Computed values

When a neutral vacancy on the tellurium sublattice (V$_{\mathrm{Te}}$) (site 8 of 8) in BiSb$_{5}$SeTe$_{8}$ [P1] (30-atom simulation cell, with respect to the elemental phases) is calculated with r2SCAN+D3(BJ), the formation energy is 1.77 eV.
We ran DFT-r2SCAN on the (110) face of MgZnS$_{2}$ [I$\bar{4}$2d] (film thickness 5.9 Å) and found that its ionization energy is 6.32 eV.
We ran DFT-PBEsol on a nickel substitutional on niobium (Ni$_{\mathrm{Nb}}$) (7-fold site) in Nb$_{5}$Te$_{4}$ [I4/m] (1/15 substitution) and found that its density of states within about 0.4 eV of the Fermi level is 0.562 states/eV per atom.
We ran HISS on the (110) face of MoCo$_{2}$Al [P4/mmm] (film thickness 9.5 Å) and found that its work function is 4.53 eV.